Simulation summary

Within DFT-r2SCAN, Mg5Ti2Nb2C3O6 [P-3m1] is found to have a formation energy from the elements of -2.21 eV per atom.

Within r²SCAN+U+rVV10, Al<sub>11</sub>Cu<sub>10</sub>HO<sub>24</sub>Si [Pm] is found to have a formation energy from the elements of -2.40 eV per atom.

Ba<sub>2</sub>H<sub>2</sub>LuO<sub>4</sub>Sc [C2] was studied in DFT-r2SCAN, where its formation energy from the elements equals -2.70 eV per atom.

Within HSEsol, Fr2Si4O9 [P63/m] is found to have a formation energy from the elements of -2.75 eV per atom.

Within revTPSS, GaGeTi<sub>4</sub> [P-6m2] is found to have a formation energy from the elements of -0.58 eV per atom.

Within DFT-r2SCAN, As<sub>6</sub>CdHfO<sub>24</sub>Sc<sub>4</sub> [C2] is found to have a formation energy from the elements of -2.29 eV per atom.

Within r²SCAN+rVV10, B<sub>4</sub>Bi<sub>2</sub>Hf<sub>8</sub>Pb<sub>3</sub>Tl<sub>3</sub> [Pmm2] (spin polarization neglected) is found to have a formation energy from the elements of -0.45 eV per atom.

Within DFT-r2SCAN, AlGaMgO<sub>6</sub>Sn [Pna2<sub>1</sub>] is found to have a formation energy from the elements of -2.49 eV per atom.